Computed values

Compound; Space group; Theory; Volume [Å³/atom]
MnCrO4H; Pc; r2SCAN+U; 8.4
NH4Cl3; R3m; rev-vdW-DF2; 13.7
Cr3NaSe5; Cm; PBE; 21.1
BiTl4O2F3; P4/nmm; LDA; 19.8
MnMgPr2O6; R-3; r2SCAN+U; 11.5
PtBi2I2; I4/m; r2SCAN+rVV10; 38.1
In2Mg2BaN4; P-3m1; r²SCAN; 15.4
CrF3; R-3c; r²SCAN; 11.7